First-principles data

compound; space group; system; theory; remark; surface energy [J/m²]
monoclinic bismuth oxyselenide(001) surface; C2/c, no. 15; 11.5 Å film; HISS; doubtful: it includes the strain energy of another functional's geometry; 0.34
Zr2IrP; P21/m; (001) surface, 21.2 Å film; LDA; doubtful: it includes the strain energy of another functional's geometry; 2.19